DFT results

[r2SCAN molecular dynamics] reconstructed amorphous Si3N4 with NH2 and NH, plus 6.9 HCl per nm², recoil ejection of SiCl2 from the surface, outward normal recoil of the entire SiCl2 group, E = 28.07 eV (2 Si-N bonds to the substrate, Si depth 4.09 Å from the topmost atom), 1.16 nm² lateral cell, 0 K, 1 trajectory, ejected fragment = kicked atoms + ligands carried along − any that split off (remark: a learned potential made the glass): rise of the departing fragment at a time of 61.04 fs = 3.55 Å, rise of the departing fragment at a time of 71.54 fs = 4.03 Å, rise of the departing fragment at a time of 83.54 fs = 4.54 Å, rise of the departing fragment at a time of 104.54 fs = 5.05 Å, rise of the departing fragment at a time of 118.04 fs = 5.52 Å
[r2SCAN molecular dynamics] initially bare Mo(110), then modified (added H: 10.7 per nm²), recoil ejection of MoH from the surface, kick along the outward normal to the group MoH as a whole with ligands that it shared with its neighbours, which has 10 Mo-Mo, 2 Mo-H and 2 H-Mo bonds to the surface and whose Mo lies 1.06 Å below the highest atom, 0.84 nm² cell at 0 K, one trajectory after a recoil of 8.915 eV, the departing fragment being the kicked atoms with any ligands that hung on them, less any that have broken away: rise of the departing fragment at a time of 13.89 fs = 0.57 Å, rise of the departing fragment at a time of 27.09 fs = 1.05 Å, rise of the departing fragment at a time of 40.98 fs = 1.51 Å, rise of the departing fragment at a time of 57.6 fs = 2.00 Å, rise of the departing fragment at a time of 77.4 fs = 2.51 Å, rise of the departing fragment at a time of 101.6 fs = 3.00 Å
[r2SCAN molecular dynamics] rearranged form of amorphous HfO2 with F, then modified (O replaced by 2 F: 1.7 per nm²), recoil ejection of HfF from the surface, 18.64 eV kick of the HfF group as a whole away from the surface along its normal, attached through 5 Hf-O and 2 Hf-F bonds, Hf 3.35 Å below the topmost atom, 1.19 nm² cell at 0 K, one trajectory, fragment = kicked atoms with any co-departing ligands, minus dropped ones (remark: may be off, as the trajectory didn't conserve energy well; a learned potential made the glass): rise of the departing fragment at a time of 119.86 fs = 3.54 Å, rise of the departing fragment at a time of 146.58 fs = 4.02 Å, rise of the departing fragment at a time of 176.03 fs = 4.54 Å, rise of the departing fragment at a time of 203.44 fs = 5.00 Å, rise of the departing fragment at a time of 235.34 fs = 5.54 Å, rise of the departing fragment at a time of 267.12 fs = 6.00 Å